Q: What does HSE06 on r2SCAN geometries give for an O atom (bonded to 1 In, 1 Ga and 2 Zn at 1.90 to 2.21 Å) in amorphous In-Ga-Zn oxide (In:Ga:Zn = 2:2:1) (defect-free, quenched sample 6) (remark: such values missed their lab check; a learned potential made the glass)?
A: The electric quadrupole coupling constant C_Q of the O-17 nucleus is 3.02 MHz.

Q: What does PBE0-D3(BJ)//ωB97X-D3(BJ) give for the gas-phase dissociation IrCp(PMe3) → Ir(PMe3) + Cp (remark: not checked against measurements)?
A: The D_0 is 3.18 eV.

Q: What does HISS give for a Ga vacancy with added 2 H near the interface of amorphous SiO2 on amorphous InGaZnO4 (model 2) (2.4 Å from interface 1 on the amorphous InGaZnO4 side) (remark: one site in one model; includes a wider rearrangement of the stack; the defect moves or rebonds away from this site; not checked against measurements)?
A: The passivation energy with respect to molecular H2 for EF at midgap of amorphous InGaZnO4 (exothermic < 0) is -3.66 eV.

Task: estimate the r2SCAN meta-GGA result for a Ga atom (bonded to 4 O at 1.79 to 1.87 Å) in a-In–Ga–Zn–O with cation ratio In:Ga:Zn = 1:1:2 (undefected host, quenched structure no. 6) (remark: such values missed their lab check; a learned potential made the glass).
Answer: nuclear quadrupole coupling constant C_Q of ⁷¹Ga -17.0 MHz and η (EFG) 0.55

Task: estimate the r2SCAN meta-GGA result for tin hopping between interstitial positions in WSi2 in I4/mmm (remark: not checked against measurements; may not be converged with the cell's size; a lower, disordered structure isn't counted).
Answer: dissolution energy of Sn at the rate-limiting saddle point (reference: bulk tin) 11.15 eV

Task: estimate the ωB97M-V/SMD//B3LYP-D4 result for TS3 for Si–N cleavage in Si(NHSiH3)2(OH)-NHSiH3 (Si3N4 cluster model) by NH2O⁻ in water (3 further explicit waters, etchant at 1 mol/L, associative path; at this point: Si-N breaks).
Answer: bond order (Wiberg) of the Si–N linkage to the departing fragment 0.26, IAO-derived charge of the silicon center 1.76 e and leaving N atom charge (IAO) -0.97 e

Q: What does B2GP-PLYP-D3(BJ)//ωB97X-D3(BJ) give for gaseous Al(CF3)3 (name: tris(trifluoromethyl)aluminium) (remark: not checked against measurements)?
A: The adiabatic ionization energy (cation is a weakly bound complex of fragments) is 7.80 eV, the VEA is 1.33 eV, the adiabatic electron affinity is 2.34 eV and the anion vertical detachment energy is 3.41 eV.

Q: What does r2SCAN-D4/SMD//B3LYP-D4 with no outer waters give for the conversion of singlet octahedral [InCl2(OH)(H2O)3] to singlet trigonal bipyramidal [InCl2(OH)(H2O)2] in aqueous solution (mass-balanced with liquid-phase water) (remark: not checked against measurements)?
A: The standard Gibbs energy difference (products − reactants) at 25 °C is 2.5 kJ/mol.

Task: estimate the r2SCAN+rVV10 result for the reaction Si* + F* + Si(CH3)3(OCH3)(g) → Si(OCH3)* + SiF(CH3)3(g) at a top Si atom (originally bonded to 3 O and 1 F) on amorphous SiO2 surface with an F coverage of 4.1 nm⁻² (1.45 nm² surface cell) (remark: not checked against measurements; one patch of a glass that a learned potential made).
Answer: ligand-uptake reaction energy -0.22 eV

Q: What does r2SCAN-D4/SMD//B3LYP-D4 with no outer waters give for the aqueous conversion of [Al(C2H6O2)(H2O)5]³⁺ (octahedral, singlet, ligand bound by 1 alcohol OH, protonated at alcohol O and coordinated alcohol O) to [Al(C2H6O2)(H2O)4]³⁺ (octahedral, singlet, ligand bound by 2 alcohol OH, protonated at coordinated alcohol O ×2) (balanced by liquid water; ligand, in any protonation state: ethylene glycol) (remark: not checked against measurements)?
A: The standard Gibbs energy difference (products − reactants) at 25 °C is 12.2 kJ/mol.

Task: estimate the PBEsol on r2SCAN+rVV10 geometries result for a free-standing (100) film of 6 cation layers cut from antipolar orthorhombic (Pbca) HfO2 (indexed on a 10.0 × 5.2 × 5.0 Å cell, with 1 × (O replaced by NH) on each face per 26 Å² cell) (remark: not checked against measurements; sensitive to the arrangement of H).
Answer: absolute difference in E_vac between the top and bottom surfaces 0.01 eV

Task: estimate the r2SCAN+rVV10//rev-vdW-DF2 result for cyclo[CH(CH2CH3)CH2CH2CH2CH2CH2]* on Mo(110) (remark: the same calculation in rev-vdW-DF2 missed its lab check on binding energies).
Answer: harmonic ΔG_ads at 200 °C, 10 Pa 0.21 eV, harmonic ΔG_ads at 300 °C, 10 Pa 0.47 eV and harmonic ΔG_ads at 400 °C, 10 Pa 0.71 eV

Task: estimate the DFT (PBEsol) result for w-Al0.75Sc0.25N:Lu with Lu at 8.33% of cation sites (0 GPa, Al32Sc12Lu4N48 quasirandom supercell, single configuration) (remark: not checked against measurements).
Answer: a lattice parameter 3.281 Å and cell length c 5.003 Å

Task: estimate the TASK result for an O vacancy near the interface of amorphous HfO2 on amorphous In3GaZn2O8 (3.4 Å into the amorphous HfO2 from interface 2, at a site bonded to 4 Hf) (remark: one site in one model; shallow levels aren't counted; a lower structure may be missing).
Answer: charge state stable throughout the band gap of amorphous In3GaZn2O8 2 e

Task: estimate the r2SCAN+rVV10 result for a shorted BaTiO3-based FeCAP (P4mm phase, (001) orientation) with Pt(001) electrodes (25 cation planes thick, ending in TiO2, fcc Pt strained to fit the film, abrupt single-domain model, planes counted from the interface that the polarization points away from) (remark: not checked against measurements).
Answer: mean net Bader charge on the cations of cation layer 19 2.29 e, mean net Bader charge on the cations of cation layer 20 1.56 e, mean net Bader charge on the cations of cation layer 21 2.29 e, mean net Bader charge on the cations of cation layer 22 1.56 e, mean net Bader charge on the cations of cation layer 23 2.28 e and mean net Bader charge on the cations of cation layer 24 1.56 e

Q: What does DFT (PBEsol) give for nitrogen in an interstitial position (N_i) in OsAl in Pm-3m (remark: not checked against measurements)?
A: The formation energy relative to the most stable N site in the extreme Os-rich limit, where a native defect has zero formation energy is 0.00 eV, the formation energy relative to the most stable N site in the extreme Al-rich limit, where a native defect has zero formation energy is 0.00 eV and the formation energy relative to the most stable N site, at the midpoint of the chemical potential range is 0.00 eV.

Q: What does r2SCAN meta-GGA give for an In atom (bonded to 5 O; 3.62 Å from the defect) at an O vacancy (charge +2; the missing O was bonded to 1 Ga and 2 Zn; nearest metals Ga at 2.0 Å, Zn at 2.1 Å, Zn at 2.7 Å, Ga at 3.1 Å and Ga at 3.1 Å) in a-InGaZnO4 model prepared by cooling at 3 K/ps (remark: such values missed their lab check, which had only other elements; a learned potential made the glass; the structure isn't a minimum in HSE06; includes a lasting rearrangement of the glass)?
A: The quadrupole coupling constant C_Q of ¹¹⁵In is -287 MHz and the η (EFG) is 0.41.

Q: What does PBEsol ΔSCF on r2SCAN geometries give for a Mo atom (bonded to 3 O at 2.21 to 2.30 Å and 7 Mo at 2.60 to 3.25 Å; in the electrode's outer plane) in a stack of Mo(110)/a-Al2O3/Mo(110) (+6.2 O/nm²) (remark: atoms' shifts narrowly missed their lab check; one small model of the interface; the stack has a lower, rebuilt form)?
A: The Fermi-level-referenced Mo 3d5/2 binding energy (calibrated with one measured line) is 228.36 eV, the Mo 3d CLS vs. mean BE inside the electrode is 0.24 eV, the Mo 3d XPS shift (initial-state part, referenced to the average peak position inside the electrode) is 0.40 eV and the final-state contribution to the Mo 3d core-level shift relative to the mean line inside the electrode is -0.16 eV.

Q: What does r2SCAN with HSE06 band edges + a polaron self-interaction correction give for sodium in an interstitial position (Na_i) in LiNbO3-type LiTaO3 (remark: a lower state may be missing; the host's gap is unsure; the guest may have taken a host atom's site)?
A: The (1+/0) CTL above the VBM is 5.09 eV and the (1+/0) CTL below the CBM is 0.35 eV.

Task: estimate the ωB97M-V//ωB97X-D3(BJ) result for the gas-phase dissociative ionization e⁻ + Ga(C5Me5)Me → Ga(C5Me5)⁺ + CH3 + 2 e⁻ (remark: not checked against measurements; a structure keeps a stray imaginary mode).
Answer: minimum energy thermochemically required for the reaction at 0 K 7.51 eV

Q: What does r2SCAN+rVV10 give for an unsupported (111) nanosheet comprising 5 cationic layers of m-Hf0.5Zr0.5O2 (P21/c) (Hf and Zr on alternating planes, each surface covered with 2 H2O per 49 Å² cell) (remark: not checked against measurements; sensitive to the arrangement of H)?
A: The ⟨d(OH–cation)⟩ for OH bound to 1 cation (higher-vacuum-level surface) is 2.10 Å, the avg. Bader charge of 1-fold cation-coordinated OH on the slab face with higher E_vac is -0.68 e, the average bond length of OH bonded to 2 cations on the surface with the higher vacuum level is 2.13 Å, the atoms-in-molecules (AIM) charge averaged over OH species bonded to 2 cations on the face with the higher-lying vacuum level is -0.67 e, the ⟨d(H2O–cation)⟩ for H2O bound to 1 cation (higher-vacuum-level surface) is 2.22 Å and the avg. Bader charge of 1-fold cation-coordinated H2O on the slab face with higher E_vac is 0.00 e.

Q: What does HSE06 on r2SCAN+rVV10 geometries give for O-deficient Ge-doped monoclinic Hf0.5Zr0.5O2 (P21/c), 6.25% of cations replaced by Ge and 3.12% of O sites vacant without charge compensation (0 GPa, Hf15Zr15Ge2O62 quasirandom supercell, single configuration) (remark: not checked against measurements)?
A: The theoretical electronic band gap (counting any defect levels) is 3.29 eV.

Task: estimate the transition-state theory on RPBE with PBEsol's prefactor result for a single W adatom on one layer of pseudomorphic Ti on Ta(110) (remark: not checked against measurements; the added element's arrangement is assumed; the prefactor is assumed, and may be tenfold off).
Answer: single-path rate of place exchange between adatom and surface atom at 25 °C 0.15 s⁻¹, single-path rate of place exchange between adatom and surface atom at 100 °C 72 s⁻¹, single-path rate of place exchange between adatom and surface atom at 250 °C 86000 s⁻¹ and single-path rate of place exchange between adatom and surface atom at 400 °C 4.3e+06 s⁻¹

Task: estimate the HSE06 on r2SCAN geometries result for an O atom (neighbours Ga at 1.94 Å (which has 4 O), Ga at 2.04 Å (5 O), In at 2.05 Å (3 O); 3.24 Å from the defect) at an O vacancy holding one H (charge 0; as H on metal; the missing O was bonded to 3 Ga; nearest metals Ga at 1.8 Å, In at 2.0 Å, Ga at 2.7 Å, Ga at 3.3 Å and Ga at 3.4 Å) in amorphous indium gallium oxide with an atomic In:Ga ratio of 1:1 (remark: a learned potential made the glass; this form is never the stable one in HSE06).
Answer: spin-up minus spin-down s-electron count in the atomic PAW sphere 0.003 electrons and l = 1 projected spin population in the atom's PAW augmentation sphere 0.050 electrons

Q: What does ωB97M-V/SMD//B3LYP-D4 give for Si–C bond cleavage in the SiC or SiCO cluster model Si(OH)3-CH2SiH3 by OH⁻ in aqueous solution (no further explicit waters, etchant at 1 mol/L, associative path) (remark: this method missed its lab check; with so few waters the separated reactants lie too high, so the etchant seems too reactive)?
A: The free energy of activation ΔG_act (25 °C, max. rise from reactants or any prior minimum) is 82.8 kJ/mol, the log10 of the pseudo-first-order Eyring rate constant per bond in s⁻¹ at 25 °C and 1 mol/L etchant is -1.7 and the per-bond log_10(k_TST/L mol⁻¹ s⁻¹) at 25 °C in the dilute limit is 6.4.

Q: What does ωB97X-D3(BJ) give for gaseous SnH3Me⁻ (doublet, anion of: trihydrido(methyl)tin) (remark: the ion is at best metastable)?
A: The shortest Sn–H bond length (central atom to ligand) is 1.761 Å, the max. central atom-ligand distance d(Sn-H) is 1.897 Å, the distance between the tin and carbon atoms is 2.199 Å, the smallest angle subtended at tin by its carbon and hydrogen neighbours is 93 deg, the maximum C–Sn–H valence angle is 101 deg and the smallest hydrogen–tin–hydrogen angle is 96 deg.

Q: What does PBE0-D3(BJ) give for gaseous Hf(CF3)Cl3?
A: The μ is 2.04 D, the energy of the highest-lying occupied molecular orbital is -9.05 eV, the theoretical energy difference between the LUMO and the HOMO is 6.44 eV, the ZPE is 43.0 kJ/mol, the entropy at 298 K and standard pressure is 441 J/(mol K) and the strongest IR band position (harmonic) is 1081 cm-1.

Q: What does r2SCAN ΔSCF give for a Zn atom (neighbours O at 1.92, 1.94, 2.03 and 2.08 Å; nearest metal Ga at 3.07 Å) in amorphous gallium zinc oxide with an atomic Ga:Zn ratio of 5:1 (undefected host, quenched structure no. 2) (remark: not checked against measurements; a learned potential made the glass)?
A: The Zn 2p chemical shift in binding energy, referenced to the average of all Zn sites in the defect-free film is -0.14 eV.

Task: estimate the r2SCAN meta-GGA result for a stack of orthorhombic HfO2(100) on amorphous SiO2 (the stack's interface 2) (remark: one small model of the interface; the same calculation in HSE06 missed its lab check).
Answer: valence band offset (VBM of orthorhombic HfO2 less that of amorphous SiO2) 0.35 eV and conduction band offset (CBM of amorphous SiO2 less that of orthorhombic HfO2) 1.13 eV

Q: What does RPBE ΔSCF on r2SCAN+rVV10 geometries give for a Si atom (bonded to 3 Cl and Si, and to O and Ru of the surface) of intact adsorbed Si2Cl6 on Ru(0001), with a quarter layer of O in hcp hollows (2×2) (coverage 0.99 per nm²) (remark: its lab check passed, but had no case like this; at best metastable, as a reacted form is lower)?
A: The Si 2p3/2 XPS peak position on a Fermi-referenced binding-energy scale calibrated with one measured line is 101.33 eV.

Q: What does r2SCAN+rVV10 give for an antiparallel bilayer of H-MoTe2 in AbA BaB stacking (sites lettered from the bottom, anions in capitals) (remark: not checked against measurements)?
A: The VB edge position at K relative to E_vac on the upper side is -5.038 eV, the fraction of the VBM probability density in layer 1 from the bottom is 50 %, the fraction of the VBM probability density in layer 2 from the bottom is 50 %, the conduction band minimum at 0.60 of the way along Γ–K relative to the top vacuum level is -3.897 eV, the fraction of the CBM probability density in layer 1 from the bottom is 50 % and the fraction of the CBM probability density in layer 2 from the bottom is 50 %.

Task: estimate the optB88-vdW//r2SCAN+rVV10 result for the reaction OH* + aniline → NHPh* + H2O on Si0.5Ge0.5(100), with OH on each dimer's Si and H on its Ge, on alternate sides of the row (1.22 nm² cell) (remark: not checked against measurements; one random arrangement of the alloy).
Answer: reaction energy to the adsorbed products, relative to the separated reactants -0.59 eV, ΔEr for non-interacting reactants going to non-interacting products 0.07 eV and energy cost of desorbing the volatile by-product 0.66 eV